First-principles data

Within PBEsol, ScBi2AlO6 (R3) is found to have a hole effective mass mh* harmonically averaged over directions of 1.025 m0, a G_Hill of 54.79 GPa, an isotropic Young's modulus in the Voigt–Reuss–Hill (VRH) scheme of 146.7 GPa, an elastic tensor component C11 of 267.3 GPa and an elastic tensor component C12 of 147.4 GPa.
In5AlAs2Sb4 (P3m1, No. 156) was studied in PET-OMAD-S (machine-learned potential) (remark: without LO-TO splitting), where its highest Γ-point phonon frequency equals 339 cm^-1.